Computed values

GGA-PBEsol gives a neutral native F interstitial in Cs₂BiF₆ (space group P3̄m1, No. 164) (27-atom supercell, referenced to the pure elements) (remark: doubtful: a missing or small moment may come from starting with too little spin, or none) a defect formation energy of -1.32 eV.

HSE06+D3(BJ) predicts that a neutral Se vacancy defect (site 8 of 8) in ordered In₀.₈₇₅Ga₀.₁₂₅Se (space group P3m1, No. 156) (48-atom supercell, referenced to the pure elements) (remark: doubtful: it includes the strain energy of another functional's geometry) has a defect formation energy of 2.82 eV.

HSE06 hybrid DFT gives a neutral Si vacancy defect in Ti₃Si (space group Pm3̄n, No. 223) (32-atom cell, Si-rich growth conditions) (remark: doubtful: it includes the strain energy of another functional's geometry) a defect formation energy of 4.42 eV.

rMS-RPBEl gives a neutral Pd vacancy defect (site 3 of 5) in NbMnPd₁₄ (space group P4/mmm, No. 123) (32-atom supercell, referenced to the pure elements) (remark: doubtful: it includes the strain energy of another functional's geometry) a defect formation energy of 1.74 eV.

optB88-vdW predicts that a neutral Al-on-Ga antisite (site 1 of 5) in InGa5Al2P8 (space group Pm) (32-atom cell, from the pure elements) (remark: doubtful: it includes the strain energy of another functional's geometry) has a defect formation energy of -0.78 eV.

r2SCAN meta-GGA predicts that a neutral Co vacancy defect in MoCoP (space group Pnma, No. 62) (24-atom supercell, referenced to the pure elements) has a defect formation energy of 1.17 eV.

r2SCAN+SOC gives a neutral Ar interstitial in ScRu2P2 (space group I4/mmm) (25-atom cell, from the pure elements) (remark: doubtful: it includes the strain energy of another functional's geometry) a defect formation energy of 9.09 eV.

mBEEF gives a neutral Ti vacancy defect (site 3 of 3) in TaTi₅C₄Si₂ (space group P3̄m1, No. 164) (48-atom supercell, referenced to the pure elements) (remark: doubtful: it includes the strain energy of another functional's geometry) a defect formation energy of 7.68 eV.

HSE06 hybrid DFT gives a neutral Ge vacancy defect in ScGeSe (space group P4/nmm, No. 129) (24-atom supercell, referenced to the pure elements) (remark: doubtful: it includes the strain energy of another functional's geometry) a defect formation energy of 0.76 eV.

BEEF-vdW gives a neutral Y vacancy defect (4-fold site) in Y₄InS₂ (space group P2₁/m, No. 11) (28-atom supercell, referenced to the pure elements) (remark: doubtful: it includes the strain energy of another functional's geometry) a defect formation energy of 2.14 eV.

GGA-PBEsol gives a neutral Sr vacancy defect in Sr₂Zn₇In (space group P4̄m2, No. 115) (30-atom supercell, referenced to the pure elements) a defect formation energy of 3.19 eV.

GGA-PBEsol predicts that a neutral Pt vacancy in Ba6Pt2Au (space group P-31m) (27-atom cell, from the pure elements) (remark: doubtful) has a defect formation energy of 1.71 eV.